First-principles data

[r2SCAN meta-GGA] InPd3Y2 (P4/mmm): ρ = 8.403 g/cm^3, mean nearest-neighbour distance = 2.943 angstrom, average In-site bond length (8 nearest neighbors) = 2.867 angstrom
[DFT (PBEsol)] Ag2Ba2SSe4Ti (Cm): ρ = 6.068 g/cm^3, mean nearest-neighbour distance = 2.682 angstrom, lattice parameter a = 13.05 angstrom, b = 3.992 angstrom, c lattice constant = 10.67 angstrom, angle between the a and c axes of the conventional cell = 119.3 °
[HSE06 hybrid DFT] Ba2SrTe3 (P-3m1): ρ = 4.970 g/cm^3, mean nearest-neighbour distance = 3.444 angstrom, lattice parameter a = 4.895 angstrom, c lattice constant = 12.00 angstrom, average Ba-site bond length (6 nearest neighbors) = 3.499 angstrom
[HSE06 hybrid DFT] PbCa3O4 (Pm-3m): ρ = 5.407 g/cm^3, mean nearest-neighbour distance = 2.468 angstrom, lattice parameter a = 4.935 angstrom, average Pb-site bond length (6 nearest neighbors) = 2.468 angstrom
[DFT (PBEsol)] CeNiRhSbSn (P4/nmm): ρ = 9.237 g/cm^3, mean nearest-neighbour distance = 2.644 angstrom, lattice parameter a = 4.329 angstrom, c lattice constant = 10.40 angstrom, average Ce-site bond length (16 nearest neighbors) = 3.337 angstrom
[r2SCAN meta-GGA] ordered Hf2.5Ti1.5Ta3 (Pm): ρ = 13.02 g/cm^3, mean nearest-neighbour distance = 2.862 angstrom, lattice parameter a = 7.560 angstrom, b = 4.583 angstrom, c lattice constant = 8.444 angstrom, angle between the a and c axes of the conventional cell = 112.4 °
[DFT (PBEsol)] Y5SiS4 (I4/m): ρ = 4.718 g/cm^3, mean nearest-neighbour distance = 2.753 angstrom, lattice parameter a = 8.748 angstrom, c lattice constant = 5.526 angstrom, average Y-site bond length (6 nearest neighbors) = 2.765 angstrom
[r2SCAN meta-GGA] Zr4Ag3Pt5Sn4 (P-43m): ρ = 11.87 g/cm^3, mean nearest-neighbour distance = 2.851 angstrom, lattice parameter a = 6.689 angstrom, average Pt-site bond length (8 nearest neighbors) = 2.888 angstrom
[DFT (PBEsol)] In4Ir2Mn (R-3m) (remark: not the ground state): ρ = 11.59 g/cm^3, mean nearest-neighbour distance = 2.718 angstrom, lattice parameter a = 4.532 angstrom, c lattice constant = 21.71 angstrom, In-site bond distance averaged over the first neighbor shell = 2.927 angstrom
[r2SCAN meta-GGA] FeHf2P2Pd (P-4m2): ρ = 9.811 g/cm^3, mean nearest-neighbour distance = 2.458 angstrom, lattice parameter a = 4.026 angstrom, c lattice constant = 6.069 angstrom, average Fe-site bond length (8 nearest neighbors) = 2.437 angstrom
[r²SCAN+D3(BJ)] gamma-indium monoselenide: ρ = 5.444 g/cm^3, mean nearest-neighbour distance = 2.643 angstrom, lattice parameter a = 4.023 angstrom, c lattice constant = 25.31 angstrom, shortest In nearest-neighbor distance = 2.643 angstrom [experiment: density 5.59 g/cm³ (rhombohedral), a = 4.002, c = 24.961 Å (γ, single crystal)]
[r2SCAN meta-GGA] AlB3N4 (Amm2): ρ = 3.280 g/cm^3, mean nearest-neighbour distance = 1.581 angstrom, lattice parameter a = 2.669 angstrom, b = 6.501 angstrom, c lattice constant = 6.737 angstrom, average Al-site bond length (4 nearest neighbors) = 1.792 angstrom